scalar-relativistic PBE0 run on isolated neutral Rh–Hf atom pair, lowest electronic state found, classical scattering by the repulsive part of the potential, by centre-of-mass energy (remark: not checked against measurements) finished: MTCS at 100 eV = 4.66 Å², MTCS at 300 eV = 3.18 Å², MTCS at 1000 eV = 1.91 Å², MTCS at 3000 eV = 1.08 Å²
scalar-relativistic Hartree-Fock run on isolated neutral Al–Ca atom pair, lowest electronic state found, classical scattering by the repulsive part of the potential, by centre-of-mass energy (remark: not checked against measurements) finished: MTCS at 100 eV = 3.43 Å², MTCS at 300 eV = 1.77 Å², MTCS at 1000 eV = 0.761 Å², MTCS at 3000 eV = 0.326 Å²
scalar-relativistic CCSD(T) run on isolated neutral Ne–Cs atom pair, lowest electronic state found, classical scattering by the repulsive part of the potential, by centre-of-mass energy (remark: not checked against measurements) finished: MTCS at 100 eV = 3.63 Å², MTCS at 300 eV = 2.17 Å², MTCS at 1000 eV = 1.08 Å²
scalar-relativistic MP2 run on isolated neutral Cd–Te atom pair, lowest electronic state found, classical scattering by the repulsive part of the potential, by centre-of-mass energy (remark: not checked against measurements; less sure, as one determinant describes the pair poorly) finished: MTCS at 300 eV = 3.58 Å², MTCS at 1000 eV = 2.05 Å²
scalar-relativistic LDA run on isolated neutral K–La atom pair, lowest electronic state found, classical scattering by the repulsive part of the potential, by centre-of-mass energy (remark: not checked against measurements) finished: MTCS at 100 eV = 4.85 Å², MTCS at 300 eV = 2.87 Å², MTCS at 1000 eV = 1.44 Å², MTCS at 3000 eV = 0.719 Å²
scalar-relativistic r2SCAN run on isolated neutral C–In atom pair, lowest electronic state found, classical scattering by the repulsive part of the potential, by centre-of-mass energy (remark: not checked against measurements) finished: MTCS at 100 eV = 2.68 Å², MTCS at 300 eV = 1.54 Å², MTCS at 1000 eV = 0.747 Å², MTCS at 3000 eV = 0.325 Å²
scalar-relativistic r2SCAN run on isolated neutral Zn–Ir atom pair, lowest electronic state found, classical scattering by the repulsive part of the potential, by centre-of-mass energy (remark: not checked against measurements) finished: MTCS at 100 eV = 4.43 Å², MTCS at 300 eV = 2.86 Å², MTCS at 1000 eV = 1.64 Å², MTCS at 3000 eV = 0.930 Å²
scalar-relativistic PBE0 run on isolated neutral O–F atom pair, lowest electronic state found, classical scattering by the repulsive part of the potential, by centre-of-mass energy (remark: not checked against measurements; the basis may hold a barely bound electron too tightly) finished: MTCS at 100 eV = 1.32 Å², MTCS at 300 eV = 0.748 Å², MTCS at 1000 eV = 0.323 Å², MTCS at 3000 eV = 0.114 Å²
scalar-relativistic r2SCAN run on an isolated pair of neutral B and Re atoms, lowest electronic state found, classical scattering by the repulsive part of the potential, by centre-of-mass energy (remark: not checked against measurements) finished: MTCS at 100 eV = 2.51 Å², MTCS at 300 eV = 1.48 Å², MTCS at 1000 eV = 0.715 Å², MTCS at 3000 eV = 0.327 Å²
scalar-relativistic LDA run on isolated neutral As–Rh atom pair, lowest electronic state found, classical scattering by the repulsive part of the potential, by centre-of-mass energy (remark: not checked against measurements) finished: MTCS at 100 eV = 4.31 Å², MTCS at 300 eV = 2.83 Å², MTCS at 1000 eV = 1.54 Å², MTCS at 3000 eV = 0.822 Å²
scalar-relativistic CCSD(T) run on isolated neutral Co–Hf atom pair, lowest electronic state found, classical scattering by the repulsive part of the potential, by centre-of-mass energy (remark: not checked against measurements; less sure, as one determinant describes the pair poorly) finished: MTCS at 100 eV = 3.82 Å², MTCS at 300 eV = 2.56 Å²
scalar-relativistic ωB97M-V run on single gas-phase pair of neutral Be atoms, lowest electronic state found, classical scattering by the repulsive part of the potential, by centre-of-mass energy (remark: not checked against measurements) finished: MTCS at 100 eV = 0.817 Å², MTCS at 300 eV = 0.326 Å², MTCS at 1000 eV = 0.0939 Å², MTCS at 3000 eV = 0.0228 Å²